Simulation summary

* clean (100) surface of TiN, reaction Ru(tmm)(CO)3 → C7H5O3Ru* + H* (by C-H scission, with the H going to the surface's N; Ru(tmm)(CO)3 = tricarbonyl(trimethylenemethane)ruthenium), A = 1.16 nm², P = 10 Pa: transition-state theory on rev-vdW-DF2//r2SCAN+rVV10 (remark: this method missed its lab check on sticking probabilities; the product can fall back, so it assumes a further step that takes 1 s; with estimated vibrations) common logarithm of the net per-site reaction rate in s⁻¹ at 150 °C, competition from other reactions ignored -20.8, common logarithm of the net per-site reaction rate in s⁻¹ at 250 °C, competition from other reactions ignored -19.8, common logarithm of the net per-site reaction rate in s⁻¹ at 350 °C, competition from other reactions ignored -19.1, common logarithm of the net per-site reaction rate in s⁻¹ at 450 °C, competition from other reactions ignored -18.6
* sinoite (Si2N2O), (Vac(N) + C(N)) complex, charge +3, spin 1/2, about C1 symmetry, nucleus: Si with 1 O at 1.62 Å, 2 N at 1.70 to 1.73 Å and 1 C at 1.85 Å, 1.85 Å from the atom with the most spin: DD-PBE0 on HSE06 geometries (remark: the isotropic part lacks core polarization) isotropic hyperfine interaction with the ²⁹Si nucleus 30.3 MHz, ²⁹Si anisotropic hyperfine parameter b (with A∥ = a + 2b) -0.52 MHz
* TaN(001)/a-HfO2/TaN(001) stack with an interstitial O, 6.6 Å from the outer electrode plane, interface 1, amorphous HfO2 region, 8.0×10¹³ per cm²: HSE06 (remark: one site in one model; the defect moves or rebonds away from this site) number of electrons transferred from the defect to the electrode (Bader) -0.44, d(O–Hf), shortest bond of the O atom 2.03 Å, Bader charge of the O atom -1.38 e
* 3C polytype of SiC (F-43m) with phosphorus substituting for 3.12% of the carbon at a dopant density of 1.5×10²¹ cm⁻³, without spin-orbit coupling, periodic arrangement of neutral dopant atoms, undoped bulk r2SCAN cell dimensions: LAK on r2SCAN geometries (remark: the same calculation in HSE06 missed its lab check) EF − EV 2.565 eV, electron optical effective mass 0.376 m_e, plasma energy Ep without background dielectric screening 2.35 eV
* O-vacancy defect near the interface of an amorphous Al2O3 film on amorphous InGaZn4O7, at a depth of 5.1 Å in amorphous Al2O3 from interface 2, 3-fold coordinated by Al: HISS (remark: one site in one model; one charge is only metastable; a lower structure may be missing; the same calculation in HSE06 missed its lab check) trap energy ET − EV for the +2/+1 transition, with respect to the a-InGaZn4O7 valence band 5.21 eV, trap energy ET − EV for the +2/0 transition, with respect to the a-InGaZn4O7 valence band 4.67 eV
* θ-Al2O3 (space group C2/m), Mg on Al's site next to a vacancy of Al, in the lowest form on its migration path: HSE06 (remark: a rival form or path lies close; the pair may not be bound; not checked against measurements) relaxation volume for q = -4, EF at the VBM 5.1 Å³, defect relaxation volume in charge state -4 at EF = E_CBM -24.0 Å³
* aqueous-phase [NiF3(H2O)3], geometry: octahedral, multiplicity: 2: ωB97M-V/SMD//B3LYP-D4 with 12 explicit outer waters total charge on the outer waters from IAO population analysis 0.22 e
* (0001)-oriented wurtzite Zn0.67Mg0.33O between shorted (111)-oriented aluminum electrodes, 8 cation planes thick, ordered alloy with zigzag chains of the rarer cation, fcc Al strained to fit the film, single domain: r2SCAN+rVV10 (remark: not checked against measurements; an electrode reconstructed; an interface reacted) perpendicular strain ε⊥ at the centre of the film, measured from bulk with the same in-plane lattice 0.1 %
* CH3N(C)CH3* + O* → CH3N(C)CH2* + OH* on Ru(0001): harmonic transition-state theory on optB88-vdW//rev-vdW-DF2 (remark: the same calculation in rev-vdW-DF2 missed its lab check on barriers) log₁₀(k1/s⁻¹), forward step, per site with θ = 1 for each adsorbed reactant, T = 200 °C -3.7, log₁₀(k1/s⁻¹), forward step, per site with θ = 1 for each adsorbed reactant, T = 300 °C -0.7, log₁₀(k1/s⁻¹), forward step, per site with θ = 1 for each adsorbed reactant, T = 400 °C 1.4, log10(k_rev/s⁻¹) at 300 °C, per site at unit coverages 5.8
* Sc in place of Al paired with a vacancy of N at the 180° domain wall on (21-30) in wurtzite AlN, an IDB* with a kink every 2½ cells, whose step moves those kinks, charge +1, defect at (0.333, 0.667, 0) and (0.333, 0.667, 0.5) of the non-polar parent's cell, one defect per 82 Å² of wall: r2SCAN on r2SCAN+rVV10 geometries (remark: not checked against measurements; uncorrected for its images' field, which can attract the wall) binding energy between defect and domain wall, Eb > 0 for attraction 0.214 eV, absolute difference in defect energy between the two domains 0.211 eV
* Al-terminated θ-CuAl2(001) roughened by a half-monolayer strip of its own atoms between two straight steps, step edges separated by terraces of approximately 12.0 Å, cell area in the surface plane 144 Å²: LAK + Boltzmann transport (remark: the same calculation in r2SCAN missed its lab check on pure metals) drift-momentum loss fraction 1 − p on electron scattering (specular = 0) 0.693, Δρ·d per surface, thick-film limit, averaged over current directions 14.02 μΩ cm nm, single-surface contribution to Δρ·d in a thick film with [010] current parallel to the steps 11.60 μΩ cm nm, Δρ·d per surface (thick-film limit, current along [100], across the steps) 16.37 μΩ cm nm
* a-Si3N4 with 4.3 NH2/nm² and 4.3 NH/nm², reaction [C6H4N3]* + MoCl5 → Cl* + [C6H4N3]MoCl4 at a full inhibitor layer of benzotriazole (bound by benzotriazole + NH2* → C6H4N3* + NH3; 3.4 per nm²), less one molecule per cell,, supercell area of 1.16 nm²: HSE06-D3(BJ)//r2SCAN+rVV10 (remark: not checked against measurements; its edge-sharing tetrahedra may be unusually reactive; one patch of a glass that a learned potential made; the slab has a lower form) transition-state level, with the zero of energy at the separated reactants -0.26 eV, transition-state energy relative to the adsorbed state 1.18 eV, ΔE_rxn (separated reactants → adsorbed products) -0.88 eV, overall energy change of reaction from isolated reactants to isolated products 0.29 eV
* layered hexagonal AlN co-doped with 25 cat% Zn and 12.5 cat% Ta, held flat, fully relaxed, single Al30Zn12Ta6N48 SQS: HSE06 on r2SCAN+rVV10 geometries (remark: not checked against measurements) highest occupied level relative to that of the wurtzite phase, aligned at the anions -0.08 eV, E_CBM − E_CBM(wurtzite), aligned at the anions -0.53 eV
* wurtzite AlN with In on 8.33% of the cation sites, (0001) film at +2% biaxial strain, one quasi-random Al44In4N48 cell: PBEsol (remark: not checked against measurements) stiffened longitudinal acoustic velocity along c 9.56 km/s
* 4H-SiC, (Vac(Si) + Vac(Si)) complex, kk configuration on Si sites, total magnetic moment 2 μ_B for q = 0 and 3 μ_B for q = -1: r²SCAN (remark: the same atoms are lower as another defect; the spin is unsure; may be a broken-symmetry spin state; other motions may carry the capture; such barriers missed their lab check, and real ones can be far lower) electron capture barrier from Marcus theory (initial charge state 0) 0.75 eV
* bare tungsten(110), reaction HfCp(NMe2)3 → Hf(C5H5)(NMe2)2* + NMe2* (HfCp(NMe2)3 = (cyclopentadienyl)tris(dimethylamido)hafnium) at a full inhibitor layer of diethyl sulfide (bound by Et2S → C2H5S* + C2H5*; 2.7 per nm²), A = 1.48 nm², P = 10 Pa: transition-state theory on optB88-vdW//r2SCAN+rVV10 (remark: not checked against measurements; from a constrained structure, not a true saddle; the inhibitors move aside, over an unknown barrier; with estimated vibrations) log10 of the rate constant from the adsorbed state in s⁻¹ at 250 °C -18.2